DFT results

PET-OMAD-S (machine-learned potential) gives V2W2Mo3 (C2/m) a bulk modulus B_0 of 248 GPa.